Calculated properties

Crystal; System; Method; Remark; Result
H₂O adsorbate on a dried a-SiO₂ slab with strained, exposed Si and 1.4 free OH groups/nm²; intact molecule, surface coverage 0.69 nm^-2; HSE06-D3//r2SCAN+rVV10; "the same calculation in r2SCAN+rVV10 missed its lab check; one small patch, and a learned potential made the glass; the surface is metastable, as it has a lower form; at best metastable, as a reacted form is lower in r2SCAN+rVV10"; adsorption energy (negative if bound) -1.04 eV
reaction Ni(CO)4* → Ni(CO)3* + CO* on Al/Ni-terminated NiAl(110) precovered with 5.3 CH3 per nm²; slab cell with a surface area of 0.94 nm²; r2SCAN+rVV10//rev-vdW-DF2; "the same calculation in rev-vdW-DF2 missed its lab check on clean surfaces' barriers; counts from the reactant's rearranged layer; the top may be too high, as its layer is in a higher form than the reactant's; it binds differently on the clean surface; the top lies below the separated reactants or products"; energy of the transition state less that on the clean surface, both relative to the gas 0.05 eV